Relaxed structures from a DFT study of these cases:
- Mo in place of one Si atom in the top plane of the Ni/Si-terminated NiSi(010) surface; axes b < a < c
- Mo in place of one Si atom 1.6 Å below the Ni/Si-terminated NiSi(010) surface; axes b < a < c
- Mo in place of one Si atom 3.3 Å below the Ni/Si-terminated NiSi(010) surface; axes b < a < c
- Mo in place of one Si atom 5.0 Å below the Ni/Si-terminated NiSi(010) surface; axes b < a < c

They can include metastable forms, forms that only their symmetry keeps from distorting, and reference structures, such as a clean host or a free molecule. Many lattices were held, and may come from another functional. Learned potentials proposed many of the starting structures, and made any amorphous part.

A slab (1 Mo, 28 Ni and 27 Si atoms), relaxed in rev-vdW-DF2 with the first 16 atoms held:
56
Lattice="7.6088 0 0 -0.6272 7.5829 0 0 0 23.6" pbc="T T F"
Ni 6.301 1.15 5.5
Ni 0.941 2.583 5.5
Si 3.208 2.787 5.5
Si 6.317 3.427 5.5
Ni 2.183 4.942 5.5
Ni 4.431 6.374 5.5
Si 6.699 6.578 5.5
Si 2.199 7.218 5.5
Si 4.782 0.365 7.181
Si 0.283 1.005 7.181
Ni 2.55 1.209 7.181
Ni 4.799 2.641 7.181
Si 0.664 4.156 7.181
Si 3.774 4.796 7.181
Ni 6.041 5 7.181
Ni 0.681 6.433 7.181
Si 3.195 2.792 8.831
Si 6.324 3.408 8.828
Si 6.698 6.581 8.845
Si 2.197 7.203 8.844
Ni 6.296 1.135 8.867
Ni 0.931 2.572 8.859
Ni 2.166 4.93 8.891
Ni 4.428 6.363 8.86
Si 4.769 0.364 10.518
Si 0.286 1.014 10.533
Ni 2.559 1.226 10.511
Ni 4.799 2.64 10.509
Si 0.639 4.132 10.543
Si 3.791 4.769 10.514
Ni 6.045 4.988 10.507
Ni 0.675 6.438 10.553
Ni 2.193 4.919 12.124
Si 6.628 6.606 12.139
Ni 6.277 1.145 12.192
Ni 0.924 2.558 12.226
Si 3.216 2.785 12.23
Si 6.288 3.412 12.207
Ni 4.401 6.372 12.193
Si 2.27 7.244 12.167
Ni 0.713 6.398 13.596
Ni 6.017 5.06 13.817
Si 0.264 0.904 13.902
Ni 2.563 1.186 13.878
Ni 4.819 2.697 13.928
Si 0.588 4.161 13.857
Si 3.736 4.82 13.883
Si 4.792 0.412 13.957
Ni 0.877 2.534 15.388
Si 3.123 2.898 15.444
Ni 2.048 4.908 15.398
Ni 4.381 6.378 15.425
Ni 6.345 1.115 15.486
Mo 7.029 6.499 15.644
Si 2.011 7.131 15.569
Si 6.433 3.634 15.665

A slab (1 Mo, 28 Ni and 27 Si atoms), relaxed in rev-vdW-DF2 with the first 16 atoms held:
56
Lattice="7.6088 0 0 -0.6272 7.5829 0 0 0 23.6" pbc="T T F"
Ni 6.301 1.15 5.5
Ni 0.941 2.583 5.5
Si 3.208 2.787 5.5
Si 6.317 3.427 5.5
Ni 2.183 4.942 5.5
Ni 4.431 6.374 5.5
Si 6.699 6.578 5.5
Si 2.199 7.218 5.5
Si 4.782 0.365 7.181
Si 0.283 1.005 7.181
Ni 2.55 1.209 7.181
Ni 4.799 2.641 7.181
Si 0.664 4.156 7.181
Si 3.774 4.796 7.181
Ni 6.041 5 7.181
Ni 0.681 6.433 7.181
Si 3.189 2.802 8.819
Si 6.33 3.418 8.839
Si 6.69 6.571 8.847
Si 2.192 7.202 8.841
Ni 6.298 1.139 8.861
Ni 0.933 2.581 8.855
Ni 2.167 4.929 8.879
Ni 4.42 6.354 8.872
Si 4.748 0.37 10.497
Si 0.298 1.025 10.52
Ni 2.561 1.231 10.508
Ni 4.785 2.638 10.481
Ni 6.041 4.982 10.529
Ni 0.685 6.443 10.544
Si 0.693 4.146 10.573
Si 3.759 4.769 10.556
Si 6.305 3.358 12.146
Si 6.63 6.639 12.101
Ni 6.267 1.136 12.155
Ni 0.931 2.54 12.24
Si 3.205 2.798 12.226
Ni 2.219 4.938 12.243
Ni 4.385 6.391 12.171
Si 2.245 7.28 12.208
Ni 6.023 5.024 13.616
Ni 0.672 6.418 13.589
Si 0.561 4.181 13.831
Si 4.798 0.481 13.86
Ni 4.748 2.788 13.917
Si 0.22 0.863 13.958
Ni 2.569 1.208 13.965
Si 3.85 5.215 14.19
Ni 0.82 2.544 15.349
Si 3.007 3.088 15.312
Ni 1.919 5.076 15.404
Ni 6.198 1.226 15.453
Si 6.35 3.679 15.605
Mo 6.512 6.422 15.569
Ni 3.691 6.954 15.677
Si 1.257 7.294 15.725

A slab (1 Mo, 28 Ni and 27 Si atoms), relaxed in rev-vdW-DF2 with the first 16 atoms held:
56
Lattice="7.6088 0 0 -0.6272 7.5829 0 0 0 23.6" pbc="T T F"
Ni 6.301 1.15 5.5
Ni 0.941 2.583 5.5
Si 3.208 2.787 5.5
Si 6.317 3.427 5.5
Ni 2.183 4.942 5.5
Ni 4.431 6.374 5.5
Si 6.699 6.578 5.5
Si 2.199 7.218 5.5
Si 4.782 0.365 7.181
Si 0.283 1.005 7.181
Ni 2.55 1.209 7.181
Ni 4.799 2.641 7.181
Si 0.664 4.156 7.181
Si 3.774 4.796 7.181
Ni 6.041 5 7.181
Ni 0.681 6.433 7.181
Si 3.181 2.794 8.822
Ni 2.174 4.951 8.84
Si 6.686 6.551 8.843
Si 2.213 7.227 8.848
Ni 6.273 1.126 8.861
Ni 0.925 2.574 8.88
Si 6.282 3.427 8.879
Ni 4.421 6.378 8.883
Si 0.281 0.908 10.464
Ni 4.768 2.628 10.485
Si 0.623 4.189 10.491
Ni 0.709 6.432 10.525
Si 4.788 0.331 10.632
Ni 2.567 1.158 10.578
Si 3.752 4.98 10.579
Ni 6.041 5.025 10.624
Si 2.992 3.029 11.833
Ni 0.854 2.529 12.012
Ni 6.41 1.055 12.159
Si 6.195 3.29 12.175
Ni 2.1 5.003 12.254
Si 6.791 6.639 12.31
Ni 4.361 6.438 12.394
Si 1.906 7.263 12.445
Mo 4.1 1.443 13.172
Ni 6.054 4.965 13.628
Si 0.564 3.927 13.764
Si 3.853 4.369 13.752
Ni 1.24 0.978 14.133
Ni 0.62 6.142 14.104
Si 6.572 1.653 14.401
Si 2.6 6.922 14.932
Ni 5.093 3.177 15.223
Si 6.401 6.984 15.199
Si 2.873 2.261 15.304
Ni 2.23 4.589 15.3
Ni 4.544 5.755 15.455
Ni 4.895 0.659 15.571
Ni 0.513 2.816 15.65
Si 6.776 4.656 15.93

A slab (1 Mo, 28 Ni and 27 Si atoms), relaxed in rev-vdW-DF2 with the first 16 atoms held:
56
Lattice="7.6088 0 0 -0.6272 7.5829 0 0 0 23.6" pbc="T T F"
Ni 6.301 1.15 5.5
Ni 0.941 2.583 5.5
Si 3.208 2.787 5.5
Si 6.317 3.427 5.5
Ni 2.183 4.942 5.5
Ni 4.431 6.374 5.5
Si 6.699 6.578 5.5
Si 2.199 7.218 5.5
Si 4.782 0.365 7.181
Si 0.283 1.005 7.181
Ni 2.55 1.209 7.181
Ni 4.799 2.641 7.181
Si 0.664 4.156 7.181
Si 3.774 4.796 7.181
Ni 6.041 5 7.181
Ni 0.681 6.433 7.181
Si 3.189 2.788 8.833
Si 6.321 3.418 8.84
Si 2.196 7.207 8.839
Ni 6.295 1.142 8.866
Ni 0.926 2.573 8.877
Ni 2.166 4.929 8.861
Ni 4.429 6.366 8.87
Si 6.703 6.581 8.855
Si 4.76 0.374 10.512
Si 0.269 1.004 10.548
Ni 2.548 1.213 10.523
Ni 4.787 2.638 10.511
Si 0.647 4.168 10.539
Si 3.771 4.753 10.499
Ni 6.054 4.987 10.52
Ni 0.7 6.465 10.552
Ni 4.425 6.343 12.083
Ni 6.257 1.11 12.197
Ni 0.931 2.587 12.197
Si 3.201 2.738 12.227
Si 6.307 3.364 12.2
Ni 2.165 4.964 12.153
Si 6.692 6.635 12.191
Si 2.272 7.286 12.27
Si 3.83 4.716 13.698
Ni 6.061 5.049 13.698
Si 0.262 1.017 13.877
Ni 2.539 1.245 13.941
Ni 4.77 2.543 13.899
Si 0.638 4.221 13.86
Ni 0.642 6.501 13.9
Mo 3.973 7.219 14.43
Ni 2.254 5.089 15.247
Ni 6.254 1.162 15.353
Ni 0.947 2.634 15.389
Si 6.314 6.56 15.498
Si 3.201 2.968 15.56
Si 6.432 3.421 15.575
Ni 4.725 4.809 15.798
Si 1.882 7.343 15.767

A slab (1 Mo, 28 Ni and 27 Si atoms), relaxed in rev-vdW-DF2 with the first 16 atoms held:
56
Lattice="7.6088 0 0 -0.6272 7.5829 0 0 0 23.6" pbc="T T F"
Ni 6.301 1.15 5.5
Ni 0.941 2.583 5.5
Si 3.208 2.787 5.5
Si 6.317 3.427 5.5
Ni 2.183 4.942 5.5
Ni 4.431 6.374 5.5
Si 6.699 6.578 5.5
Si 2.199 7.218 5.5
Si 4.782 0.365 7.181
Si 0.283 1.005 7.181
Ni 2.55 1.209 7.181
Ni 4.799 2.641 7.181
Si 0.664 4.156 7.181
Si 3.774 4.796 7.181
Ni 6.041 5 7.181
Ni 0.681 6.433 7.181
Si 3.191 2.778 8.834
Si 6.329 3.407 8.828
Ni 6.295 1.139 8.878
Ni 0.935 2.567 8.858
Ni 2.162 4.935 8.858
Ni 4.423 6.374 8.894
Si 6.706 6.584 8.854
Si 2.181 7.219 8.853
Si 4.73 0.406 10.505
Si 0.312 1.002 10.524
Ni 4.787 2.656 10.525
Si 0.632 4.149 10.516
Si 3.761 4.714 10.471
Ni 6.06 4.976 10.487
Ni 2.557 1.23 10.559
Ni 0.694 6.458 10.555
Ni 4.425 6.312 11.955
Ni 6.295 1.163 12.109
Ni 2.146 4.935 12.115
Ni 0.936 2.59 12.209
Si 6.29 3.411 12.216
Si 6.683 6.638 12.201
Si 3.222 2.766 12.313
Si 2.267 7.247 12.31
Ni 5.987 5.096 13.723
Si 0.569 4.231 13.812
Si 3.653 5.039 13.806
Si 0.212 1.03 13.906
Ni 4.861 2.543 13.928
Ni 2.581 1.182 14.008
Ni 0.609 6.499 13.97
Mo 4.558 7.514 14.168
Ni 0.918 2.651 15.348
Si 2.547 6.985 15.361
Si 3.221 2.965 15.495
Ni 2.015 4.875 15.45
Si 6.395 3.532 15.645
Si 6.397 6.519 15.624
Ni 6.438 1.271 15.681
Ni 4.628 4.928 15.821

A slab (1 Mo, 28 Ni and 27 Si atoms), relaxed in rev-vdW-DF2 with the first 16 atoms held:
56
Lattice="7.6088 0 0 -0.6272 7.5829 0 0 0 23.6" pbc="T T F"
Ni 6.301 1.15 5.5
Ni 0.941 2.583 5.5
Si 3.208 2.787 5.5
Si 6.317 3.427 5.5
Ni 2.183 4.942 5.5
Ni 4.431 6.374 5.5
Si 6.699 6.578 5.5
Si 2.199 7.218 5.5
Si 4.782 0.365 7.181
Si 0.283 1.005 7.181
Ni 2.55 1.209 7.181
Ni 4.799 2.641 7.181
Si 0.664 4.156 7.181
Si 3.774 4.796 7.181
Ni 6.041 5 7.181
Ni 0.681 6.433 7.181
Ni 6.291 1.123 8.85
Si 3.183 2.807 8.825
Si 6.372 3.419 8.793
Si 6.673 6.587 8.826
Si 2.195 7.195 8.833
Ni 0.93 2.579 8.864
Ni 2.174 4.932 8.884
Ni 4.398 6.353 8.908
Ni 2.517 1.218 10.448
Ni 4.865 2.666 10.355
Si 0.257 1.004 10.539
Ni 6.059 5.005 10.484
Ni 0.651 6.439 10.516
Si 4.701 0.39 10.556
Si 0.695 4.139 10.586
Si 3.776 4.726 10.606
Ni 6.191 1.182 12.169
Ni 1.002 2.507 12.188
Si 6.218 3.448 12.194
Ni 2.212 4.96 12.219
Si 6.632 6.62 12.16
Si 2.118 7.302 12.214
Ni 4.355 6.45 12.281
Mo 3.674 2.5 12.544
Si 0.594 4.125 13.722
Si 3.899 4.617 13.8
Ni 6.115 5.093 13.814
Si 0.097 0.96 13.912
Ni 0.598 6.415 13.854
Si 4.742 0.676 14.035
Ni 2.319 1.051 14.026
Ni 5.563 2.791 14.495
Ni 4.356 6.353 15.171
Ni 0.883 2.574 15.342
Si 3.296 2.731 15.275
Ni 2.141 4.77 15.28
Si 2.241 7 15.433
Ni 6.398 0.86 15.692
Si 6.66 6.39 15.697
Si 6.887 4 15.961

A slab (1 Mo, 28 Ni and 27 Si atoms), relaxed in rev-vdW-DF2 with the first 16 atoms held:
56
Lattice="7.6088 0 0 -0.6272 7.5829 0 0 0 23.6" pbc="T T F"
Ni 6.301 1.15 5.5
Ni 0.941 2.583 5.5
Si 3.208 2.787 5.5
Si 6.317 3.427 5.5
Ni 2.183 4.942 5.5
Ni 4.431 6.374 5.5
Si 6.699 6.578 5.5
Si 2.199 7.218 5.5
Si 4.782 0.365 7.181
Si 0.283 1.005 7.181
Ni 2.55 1.209 7.181
Ni 4.799 2.641 7.181
Si 0.664 4.156 7.181
Si 3.774 4.796 7.181
Ni 6.041 5 7.181
Ni 0.681 6.433 7.181
Si 3.178 2.815 8.818
Si 6.371 3.406 8.791
Si 6.691 6.584 8.84
Si 2.183 7.204 8.848
Ni 6.299 1.118 8.861
Ni 0.932 2.574 8.852
Ni 2.165 4.937 8.893
Ni 4.404 6.351 8.881
Ni 4.841 2.645 10.357
Si 4.705 0.358 10.546
Si 0.29 1.008 10.542
Ni 2.546 1.246 10.475
Ni 6.058 4.988 10.452
Si 0.673 4.122 10.586
Si 3.779 4.737 10.588
Ni 0.66 6.444 10.555
Ni 6.196 1.179 12.108
Si 6.55 6.588 12.138
Ni 1.041 2.511 12.234
Si 6.266 3.434 12.183
Ni 2.178 4.992 12.189
Ni 4.317 6.431 12.288
Si 2.146 7.367 12.255
Mo 3.672 2.645 12.579
Si 0.642 4.15 13.741
Ni 0.542 6.448 13.71
Si 0.145 0.973 13.892
Si 3.718 4.751 13.91
Ni 6.018 4.946 13.899
Si 4.781 0.882 13.978
Ni 2.427 1.062 14.106
Ni 4.332 6.533 15.093
Ni 4.282 2.882 15.174
Ni 0.842 2.58 15.376
Si 2.109 6.622 15.422
Ni 6.299 1.136 15.605
Si 6.57 6.622 15.585
Si 6.379 3.445 15.81
Ni 0.494 5.006 15.865
Si 2.537 3.953 16.073

A slab (1 Mo, 28 Ni and 27 Si atoms), relaxed in rev-vdW-DF2 with the first 16 atoms held:
56
Lattice="7.6088 0 0 -0.6272 7.5829 0 0 0 23.6" pbc="T T F"
Ni 6.301 1.15 5.5
Ni 0.941 2.583 5.5
Si 3.208 2.787 5.5
Si 6.317 3.427 5.5
Ni 2.183 4.942 5.5
Ni 4.431 6.374 5.5
Si 6.699 6.578 5.5
Si 2.199 7.218 5.5
Si 4.782 0.365 7.181
Si 0.283 1.005 7.181
Ni 2.55 1.209 7.181
Ni 4.799 2.641 7.181
Si 0.664 4.156 7.181
Si 3.774 4.796 7.181
Ni 6.041 5 7.181
Ni 0.681 6.433 7.181
Ni 0.945 2.512 8.765
Ni 2.169 4.97 8.829
Ni 6.279 1.132 8.884
Si 3.194 2.821 8.859
Si 6.358 3.428 8.863
Ni 4.415 6.378 8.894
Si 6.699 6.55 8.882
Si 2.189 7.245 8.872
Si 4.75 0.399 10.548
Si 3.696 4.794 10.546
Si 0.261 0.996 10.561
Ni 2.512 1.292 10.554
Ni 4.764 2.675 10.588
Ni 6.036 4.958 10.555
Ni 0.71 6.406 10.562
Mo 0.737 3.834 10.758
Ni 4.429 6.388 12.195
Si 6.705 6.525 12.224
Ni 6.263 1.069 12.255
Si 3.087 2.83 12.275
Si 6.327 3.386 12.288
Ni 2.24 5.079 12.276
Si 2.201 7.315 12.257
Ni 0.892 2.252 12.548
Si 0.667 4.157 13.836
Ni 4.757 2.629 13.863
Si 3.804 4.85 13.943
Ni 0.672 6.402 13.943
Si 4.803 0.318 13.977
Ni 6.046 4.992 13.955
Si 0.208 0.802 14.097
Ni 2.577 1.104 14.058
Ni 0.902 2.539 15.364
Si 3.155 2.848 15.507
Si 6.376 3.333 15.498
Ni 2.139 4.874 15.457
Ni 6.22 1.056 15.595
Ni 4.424 6.312 15.577
Si 2.298 7.11 15.643
Si 6.697 6.524 15.728
